First-principles data

Task: estimate the SevenNet-0 (machine-learned potential) result for La3AlO6 (space group Cmc2_1).
Answer: atomic volume 15.8 Å³/atom

Q: What does LDA give for the (111) surface of Ni3Si (space group Pm-3m) (4.0 Å film)?
A: The density of states N(E) averaged over approximately E_F ± 0.2 eV is 1.162 states/eV per atom.

Q: What does GGA-PBEsol give for PbSi3C4 (space group P3m1) (remark: doubtful)?
A: The average high-frequency dielectric constant is 8.782 and the mean long-wavelength refractive index is 2.963.

Task: estimate the GGA-PBE result for the (100) surface of NaAlGe (space group P4/nmm) (6.3 Å thin film).
Answer: average distance from each atom to its closest neighbor 2.764 Å, extent of the slab's atomic coordinates along the surface normal 4.580 Å and closest atom–atom distance 2.517 Å

Task: estimate the GGA-PBE result for a copper-on-manganese substitution (CuMn) in rhodochrosite (MnCO3) (1/8 substitution).
Answer: a-axis length 4.787 Å, c-axis length 15.67 Å, mean dopant–neighbour distance over the 6 closest atoms 2.210 Å and ΔV/V (per-atom volumes) -1.315 %

Task: estimate the GGA-PBE result for the (010) surface of In2GaAlSb4 (space group Cm) (9.1 Å thin film).
Answer: E_vac − E_CBM 3.86 eV

Task: estimate the RPBE+D3 result for a two-dimensional structure of In2SeS (space group R3m) (number of layers: 1) (remark: doubtful).
Answer: ionization energy 6.02 eV

Q: What does GGA-PBEsol give for the (001) surface of TaMoO4 (space group P2_1/c) (5.0 Å thin film)?
A: The workfunction is 5.28 eV.